DFT results

Crystal; Functional; Remark; Adsorption Gibbs free energy ΔG_ads(T, p) at T = 200 °C and p = 10 Pa, harmonic approximation [eV]; Adsorption Gibbs free energy ΔG_ads(T, p) at T = 300 °C and p = 10 Pa, harmonic approximation [eV]; Adsorption Gibbs free energy ΔG_ads(T, p) at T = 400 °C and p = 10 Pa, harmonic approximation [eV]
Mo(321) with adsorbed CH3I; RPBE//rev-vdW-DF2; the same calculation in rev-vdW-DF2 missed its lab check on binding energies; 0.45; 0.67; 0.89